DFT results

Compound	System	Theory	Remark	log10 of the first-order rate constant for reaction of the adsorbed species, in s⁻¹, at 250 °C
amorphous SiO2 with 4.1 OH per 100 Å² of surface	reaction O-[C4H12NSi]* + Ti(NMe2)4 → O-Ti(NMe2)3* + [C4H12NSi]NMe2 (Ti(NMe2)4 = tetrakis(dimethylamido)titanium) at a full inhibitor layer of bis(dimethylamino)dimethylsilane (bound by SiMe2(NMe2)2 + H* → SiC4H12N* + C2H7N; 2.1 per nm²), less one molecule per cell,, 1.45 nm² slab cell, gas phase at 10 Pa	transition-state theory on ωB97M-V//r2SCAN+rVV10	not checked against measurements; a higher saddle may lie on the way; an unconfirmed saddle; one patch of a glass that a learned potential made; the reference layer relaxed to a lower form; the slab has a lower form; with estimated vibrations	-2.1